| Crystal | Symmetry | Case | Method | Result |
|---|---|---|---|---|
| PdCuNiSn | F-43m | at 5 GPa | PBEsol | unit-cell edge length a 6.040 Å; crystal density 10.47 g/cc; average nearest-neighbor distance 2.615 Å; shortest bond length from Sn to its first coordination sphere 2.615 Å; longest Sn bond length in the first coordination shell 2.615 Å; change in cell volume -2.791 % |
| orthorhombic K2Ag3FeO4 | Ibam | - | PBE+U | unit-cell edge length a 5.632 Å; b-axis length 11.19 Å; lattice parameter c 11.98 Å |
| Ti3Ru2Al3 | Pmm2 | +1.6% uniaxial strain along [100] | PBE | unit-cell edge length a 3.227 Å; b-axis length 4.324 Å; lattice parameter c 8.666 Å; crystal density 5.859 g/cc; average nearest-neighbor distance 2.629 Å; shortest bond length from Al to its first coordination sphere 2.553 Å |
| monoclinic Si8C7Ge | Pm | +1% biaxial strain in the (100) plane | PBEsol | unit-cell edge length a 5.526 Å; b-axis length 3.156 Å; lattice parameter c 10.78 Å; crystal density 3.423 g/cc; average nearest-neighbor distance 1.922 Å; shortest bond length from C to its first coordination sphere 1.862 Å |